DFT results

crystal  symmetry  theory  DOS at the Fermi level [per eV per atom]
Y3PbC  Pm-3m  DFT-r2SCAN  0.45